{"compound": "PtNiDy2O6", "space_group": "P21/c", "method": "r²SCAN+U", "crystal density [g cm⁻³]": 9.85, "formation energy ΔE_cp relative to the most competing phases [meV atom⁻¹]": 15}